Task: estimate the transition-state theory on rev-vdW-DF2//r2SCAN+rVV10 result for (cyclopentadienyl)tris(dimethylamido)hafnium adsorbed on a full inhibitor layer of (dimethylamino)trimethylsilane (bound by SiMe3(NMe2) + H* → SiC3H9* + C2H7N; 2.5 per nm²) on amorphous HfO<sub>2</sub> with 6.7 OH/nm² (surface cell area 1.19 nm², p = 10 Pa) (remark: not checked against measurements; one patch of a glass that a learned potential made; with estimated vibrations).
Answer: log10 of the equilibrium fractional coverage by the intact molecule at 250 °C, ignoring reactions -9.2

Task: estimate the transition-state theory on ωB97M-V//r2SCAN+rVV10 result for bis(ethylcyclopentadienyl)ruthenium adsorbed on a full inhibitor layer of acetic acid (bound by AcOH + OH* → C2H3O2* + H2O; 3.4 per nm²) on amorphous SiO2 with 4.1 OH per nm² (1.45 nm² cell, gas at 10 Pa) (remark: not checked against measurements; one patch of a glass that a learned potential made; the slab has a lower form; with estimated vibrations).
Answer: log10 of the equilibrium fractional coverage by the intact molecule at 250 °C, ignoring reactions -6.3

Q: What does transition-state theory on r2SCAN+rVV10 give for MoF6 adsorbed on a full inhibitor layer of acetylacetone (enol) (bound by Hacac → C5H7O2* + ½ H2; 3.4 per nm²) on clean TiN(100) (surface cell area 1.78 nm², p = 10 Pa) (remark: not checked against measurements; each molecule is taken to wait as the bound ion; its electronic state is in doubt; the adsorbed precursor is ionized, so this holds only at about one per cell; with estimated vibrations)?
A: The log10 of the equilibrium fractional coverage by the intact molecule at 400 °C, ignoring reactions is 0.0.

Task: estimate the transition-state theory on r2SCAN+rVV10 result for bis(ethylcyclopentadienyl)ruthenium adsorbed on a full inhibitor layer of hexafluoroacetylacetone (enol) (bound by Hhfac + NH2* → C5HO2F6* + NH3; 1.7 per nm²), less one molecule per cell, on a-Si<sub>3</sub>N<sub>4</sub> with 4.3 NH<sub>2</sub>/nm² and 4.3 NH/nm² (surface cell area 1.16 nm², p = 10 Pa) (remark: not checked against measurements; one patch of a glass that a learned potential made; the slab has a lower form; with estimated vibrations).
Answer: log10 of the equilibrium fractional coverage by the intact molecule at 250 °C, ignoring reactions -3.3

Q: What does transition-state theory on rev-vdW-DF2//r2SCAN+rVV10 give for bis(ethylcyclopentadienyl)ruthenium adsorbed on a full inhibitor layer of hexamethyldisilazane (bound by SiMe3(NHSiMe3) → Si2C6H18N* + ½ H2; 1.9 per nm²) on bare Ru(0001) (1.57 nm² cell, gas at 10 Pa) (remark: not checked against measurements; with estimated vibrations)?
A: The log10 of the equilibrium fractional coverage by the intact molecule at 250 °C, ignoring reactions is -9.2.

Q: What does transition-state theory on rev-vdW-DF2//r2SCAN+rVV10 give for bis(cyclopentadienyl)dihydridomolybdenum adsorbed on a full inhibitor layer of (dimethylamino)trimethylsilane (bound by SiMe3(NMe2) → SiC5H14N* + ½ H2; 2.0 per nm²), less one molecule per cell, on W(110) (clean surface) (surface cell area 1.48 nm², p = 10 Pa) (remark: not checked against measurements; with estimated vibrations)?
A: The log10 of the equilibrium fractional coverage by the intact molecule at 250 °C, ignoring reactions is 0.0.

Q: What does transition-state theory on optB88-vdW//r2SCAN+rVV10 give for HfCl4 adsorbed on a full inhibitor layer of 3-hexyne (bound by hexyne → C6H9* + ½ H2; 2.7 per nm²), less one molecule per cell, on Cu(111) (clean surface) (surface cell area 1.48 nm², p = 10 Pa) (remark: not checked against measurements; with estimated vibrations)?
A: The log10 of the equilibrium fractional coverage by the intact molecule at 250 °C, ignoring reactions is -2.4.

Task: estimate the transition-state theory on rev-vdW-DF2//r2SCAN+rVV10 result for tricarbonyl(trimethylenemethane)ruthenium adsorbed on a full inhibitor layer of aniline (bound by aniline + OH* → C6H6N* + H2O; 4.2 per nm²), less one molecule per cell, on model native oxide of Cu: Cu<sub>2</sub>O(100), bridging OH coverage 5.6 per nm² (surface cell area 1.43 nm², p = 10 Pa) (remark: not checked against measurements; with estimated vibrations).
Answer: log10 of the equilibrium fractional coverage by the intact molecule at 250 °C, ignoring reactions -9.8

Q: What does transition-state theory on optB88-vdW//r2SCAN+rVV10 give for bis(ethylcyclopentadienyl)ruthenium adsorbed on a full inhibitor layer of ethanol (bound by EtOH + OH* → C2H5O* + H2O; 5.4 per nm²), less one molecule per cell, on amorphous Al2O3 with 7.2 OH per nm² (1.11 nm² cell, gas at 10 Pa) (remark: not checked against measurements; one patch of a glass that a learned potential made; the slab has a lower form; with estimated vibrations)?
A: The log10 of the equilibrium fractional coverage by the intact molecule at 250 °C, ignoring reactions is -4.3.

Q: What does transition-state theory on HSE06-D3(BJ)//r2SCAN+rVV10 give for MoO2Cl2 adsorbed on a full inhibitor layer of bis(dimethylamino)dimethylsilane (bound by SiMe2(NMe2)2 + H* → SiC4H12N* + C2H7N; 3.1 per nm²), less one molecule per cell, on amorphous Ta<sub>2</sub>O<sub>5</sub> with 4.7 OH/nm² (surface cell area 1.27 nm², p = 10 Pa) (remark: not checked against measurements; a better pose may have been missed; one patch of a glass that a learned potential made; the slab has a lower form; with estimated vibrations)?
A: The log10 of the equilibrium fractional coverage by the intact molecule at 400 °C, ignoring reactions is -9.1.

Task: estimate the transition-state theory on r2SCAN+rVV10 result for Mo(CO)6 adsorbed on a full inhibitor layer of benzotriazole (bound by benzotriazole → C6H5N3*; 2.0 per nm²), less one molecule per cell, on Mo(110) (clean surface) (surface cell area 1.54 nm², p = 10 Pa) (remark: not checked against measurements; the adsorbed molecule has taken so much charge that it has all but reacted; with estimated vibrations).
Answer: log10 of the equilibrium fractional coverage by the intact molecule at 250 °C, ignoring reactions 0.0

Q: What does transition-state theory on rev-vdW-DF2//r2SCAN+rVV10 give for bis(cyclopentadienyl)dihydridomolybdenum adsorbed on (3 NH<sub>2</sub> + 1 NH<sub>3</sub>) per 4 top Al atoms on AlN(0001) (surface cell area 1.00 nm², p = 10 Pa) (remark: not checked against measurements; the polar slab has an unscreened field)?
A: The log10 of the equilibrium fractional coverage by the intact molecule at 250 °C, ignoring reactions is -8.0.